DFT results

- clean W(110), dicarbonyl(methylcyclopentadienyl)(nitrosyl)molybdenum adsorbed on a full inhibitor layer of bis(dimethylamino)dimethylsilane (bound by SiMe2(NMe2)2 → SiC4H12N* + C2H6N*; 1.3 per nm²), less one molecule per cell,, simulation cell cross-section 1.48 nm²: r2SCAN+rVV10 shortest distance from the molecule's N to the surface's W 2.06 Å, shortest distance from the molecule's C to the surface's W 2.10 Å, shortest distance from the molecule's Mo to the surface's W 2.69 Å, height of the precursor's Mo above the undisturbed layer's top heavy atom -1.3 Å, net Bader charge of the adsorbed molecule -2.51 e